First-principles data

Calculations on C-site Al (Al_C) in 4H-SiC (space group P6₃mc) (4H polytype, hexagonal (h) C site, charge +3, 2 unpaired electrons, Al relaxed off the site, like an interstitial beside a vacancy) with r2SCAN + T-matrix (remark: not checked against measurements; the defect's scattering is probably a little low; a charged defect's resonance can depend on the cell's size; leaves out scattering by the defect's spin or reorientation) yield a lowest resonant phonon-scattering frequency (sharp or broad, from the scattering phase shifts) of 5.1 THz.